Calculated properties

Within rev-vdW-DF2, a single Hf_N substitution in the top atomic plane of the N-terminated (101̄1) surface of ε-TaN (Hf relaxes off the site) is found to have a Δz of Hf from the topmost clean-surface atoms (positive outward) of 0.92 angstrom, an off-site displacement of Hf of 1.57 angstrom, a Hf–N nearest-neighbour distance of 2.14 angstrom, a Hf–Ta nearest-neighbour distance of 2.73 angstrom, an atoms-in-molecules (AIM) charge of hafnium of 0.57 e and a maximal displacement magnitude among host atoms of 0.17 angstrom.